First-principles data

1. RbKAuBi (space group Ama2): GGA-PBEsol formation energy -0.4 eV per atom
2. OsGaAl (space group I4mm): r2SCAN meta-GGA formation energy -0.4 eV per atom
3. BaAsPN4 (space group Cc): SCAN (remark: doubtful: it includes the strain energy of another functional's geometry) formation energy -0.6 eV per atom
4. Ta₄Nb₄CoRu (space group Cmmm): GGA-PBEsol (remark: doubtful: it relaxed to a cell whose proportions differ from the given one's by over 8%) formation energy -0.1 eV per atom